{"compound": "amorphous InGaZnO4 (a-InGaZnO4)", "system": "Zn atom (bonded to 4 O at 1.91 to 2.13 Å), defect-free, quenched sample 2", "method": "LAK on r2SCAN geometries", "remark": "such values missed their lab check; a learned potential made the glass", "C_Q (e²qQ/h) of ⁶⁷Zn [MHz]": 33.7}